Within HSE06, the (C$_\text{Si}$ + Co$_\text{i}$) complex in c-Si (net spin 2 μB at charge +1 and 1 μB at charge 0) (remark: the pair isn't bound at some charges; such energies were too low in their lab check) is found to have a vertical transition energy for radiative electron capture, initial charge state +1 of 0.22 eV, a vertical electron photoionization energy of the defect in charge state 0 of 0.89 eV, a vertical photoluminescence energy for hole capture at charge 0 of 0.25 eV and a vertical optical ionization energy, hole to the valence band, initial charge state +1 of 0.92 eV.
Zr on Ga's site next to a vacancy of Ga in β-Ga2O3 (space group C2/m) (on the Ga site with 4 O neighbours at a mean 1.84 Å and the Ga site with 4 O neighbours at a mean 1.84 Å, net spin 2 μB at charge 0 and 1 μB at charge -1) was studied in HSE06 (remark: it has rearranged away from the named sites; one charge is never the lowest (negative U); such energies were too low in their lab check), where its vertical transition energy for radiative electron capture, initial charge state 0 equals 1.04 eV and its vertical electron photoionization energy of the defect in charge state -1 equals 3.59 eV.
Ni$_\text{Ti}$ in rutile TiO$_2$ (space group P4$_2$/mnm, #136) (net spin 2 μB at charge +2 and 1 μB at charge +1) was studied in HSE06 (remark: the same atoms are lower as another defect; the spin is unsure; one charge is never the lowest (negative U); depends on the cell's size; such energies were too low in their lab check), where its vertical transition energy for radiative electron capture, initial charge state +2 equals 1.95 eV.
Within HSE06, Si$_\text{Hf}$ in ordered Hf$_{0.5}$Zr$_{0.5}$O$_2$ (space group Pc, #7) (net spin 0 μB at charge 0 and 1 μB at charge -1, in a metastable form at charge 0) (remark: the host also self-traps holes; such energies were too low in their lab check) is found to have a vertical photoluminescence energy for hole capture at charge -1 of 2.74 eV.
Sb$_\text{La}$ in A-type La$_2$O$_3$ (net spin 0 μB at charge 0 and 1 μB at charge -1) was studied in HISS (remark: one charge is never the lowest (negative U); the host also self-traps holes; such values missed their lab check), where its vertical photoluminescence energy for hole capture at charge -1 equals 3.02 eV.
Ir$_\text{In}$ in bixbyite In$_2$O$_3$ (space group Ia$\bar{3}$, #206) (on the In site with 6 O neighbours at a mean 2.18 Å, net spin 1 μB at charge +1 and 0 μB at charge 0) was studied in HISS (remark: such values missed their lab check), where its vertical transition energy for radiative electron capture, initial charge state +1 equals 0.17 eV and its vertical electron photoionization energy of the defect in charge state 0 equals 1.79 eV.
Mg on Si's site next to interstitial C in 4H-SiC (space group P63mc) (on the quasi-cubic site of Si, net spin 0 μB at charge +2 and 1 μB at charge +1, in a metastable form at charge +2) was studied in r²SCAN (remark: it has rearranged away from the named sites; the same atoms are lower as another defect; such energies were too low in their lab check), where its vertical transition energy for radiative electron capture, initial charge state +2 equals 2.09 eV and its vertical optical ionization energy, hole to the valence band, initial charge state +2 equals 0.52 eV.
Within r²SCAN, F on O's site next to interstitial H in α-Al2O3 (space group R-3c) (net spin 1 μB at charge +1 and 0 μB at charge 0) (remark: one charge is never the lowest (negative U); such energies were too low in their lab check) is found to have a vertical transition energy for radiative electron capture, initial charge state +1 of 1.29 eV, a vertical electron photoionization energy of the defect in charge state 0 of 6.82 eV, a vertical photoluminescence energy for hole capture at charge 0 of 0.33 eV and a vertical optical ionization energy, hole to the valence band, initial charge state +1 of 5.86 eV.
C on O's site next to interstitial Cu in α-quartz SiO2 (space group P3221) (net spin 1 μB at charge -2 and 0 μB at charge -3, in a metastable form at charge -2) was studied in HSE06 (remark: one charge is never the lowest (negative U); an unsure charge correction; such energies were too low in their lab check), where its vertical transition energy for radiative electron capture, initial charge state -2 equals 0.84 eV, its vertical electron photoionization energy of the defect in charge state -3 equals 3.15 eV, its vertical photoluminescence energy for hole capture at charge -3 equals 4.67 eV and its vertical optical ionization energy, hole to the valence band, initial charge state -2 equals 6.98 eV.
Sb$_\text{Zr}$ in baddeleyite (ZrO$_2$) (net spin 0 μB at charge +1 and 1 μB at charge 0) was studied in r²SCAN (remark: one charge is never the lowest (negative U); such energies were too low in their lab check), where its vertical transition energy for radiative electron capture, initial charge state +1 equals 0.19 eV and its vertical electron photoionization energy of the defect in charge state 0 equals 2.66 eV.
Within r²SCAN, the (B$_\text{Si}$ + Si$_\text{N}$) complex in β-Si$_3$N$_4$ (on the N site with 3 Si neighbours at a mean 1.73 Å, net spin 1 μB at charge +1 and 0 μB at charge 0) (remark: the same atoms are lower as another defect; such energies were too low in their lab check) is found to have a vertical transition energy for radiative electron capture, initial charge state +1 of 2.82 eV, a vertical electron photoionization energy of the defect in charge state 0 of 4.69 eV, a vertical photoluminescence energy for hole capture at charge 0 of 0.30 eV and a vertical optical ionization energy, hole to the valence band, initial charge state +1 of 2.17 eV.
The (Ti$_\text{Hf}$ + N$_\text{i}$) complex in monoclinic HfO$_2$ (net spin 0 μB at charge +3 and 1 μB at charge +2, in a metastable form at charge +3) was studied in DD-r2SCAN (remark: the host also self-traps holes; such values missed their lab check), where its vertical photoluminescence energy for hole capture at charge +2 equals 0.14 eV and its vertical optical ionization energy, hole to the valence band, initial charge state +3 equals 3.04 eV.